Calculated properties

At the r2SCAN level, Br2O4Sr3Te [#38] shows a V/N of 21 Å3/atom. According to r2SCAN, HPRaZn [#156] has a V/N of 21 Å3/atom. According to r2SCAN, N2Zr3 [#164] has a V/N of 14 Å3/atom. At the r2SCAN level, Nd10S19 [#86] shows a V/N of 22 Å3/atom. At the r2SCAN level, CuNTi3 [#221] shows a V/N of 13 Å3/atom. At the r2SCAN+U level, FeO16P4Sb3 [#6] shows a V/N of 13 Å3/atom. According to r2SCAN, LiPaS4V [#74] has a V/N of 21 Å3/atom. At the r2SCAN+rVV10 level, Cl6DyKNa2 [#146] shows a V/N of 27 Å3/atom. According to r2SCAN, In3Mg10Zn3 [#189] has a V/N of 21 Å3/atom. At the r2SCAN level, Pt9AuAl2 [P4/mmm] shows a V/N of 15 Å3/atom. According to r2SCAN+rVV10, C17H20N2 [#4] has a V/N of 9 Å3/atom. At the r2SCAN+rVV10 level, MoTe6Ti2 [#12] shows a V/N of 28 Å3/atom. At the r2SCAN+U level, BNa3O7SiV [#11] shows a V/N of 12 Å3/atom. According to r2SCAN, Ag2CuF8Tl [#82] has a V/N of 13 Å3/atom. At the r2SCAN level, Pd2Sr3Zn4 [#12] shows a V/N of 24 Å3/atom. According to r2SCAN, SrPd6As4 [P-6m2] has a V/N of 17 Å3/atom. At the r2SCAN level, Na2PuS4Sn [#10] shows a V/N of 23 Å3/atom. According to r2SCAN, Ba3CaF8 [I4/mmm] has a V/N of 18 Å3/atom. At the r2SCAN+rVV10 level, C35H38O5 [#1] shows a V/N of 8 Å3/atom. According to r2SCAN, AgAuSn2 [#160] has a V/N of 24 Å3/atom. According to r2SCAN+rVV10, C26H36B10O8 [#2] has a V/N of 9 Å3/atom. At the r2SCAN level, MgZrIrPt [F-43m] shows a V/N of 17 Å3/atom. According to r2SCAN+rVV10, PtSe7V2 [#12] has a V/N of 21 Å3/atom. According to r2SCAN, Co3Dy2Ge5 [#15] has a V/N of 16 Å3/atom.